Calculated properties

According to r2SCAN meta-GGA, CuFeP (P4/nmm, no. 129) has a volume of 11.9 Å³ per atom.
According to rVV10, As4Se3Te3 (Cm, no. 8) has a volume of 27.1 Å³ per atom.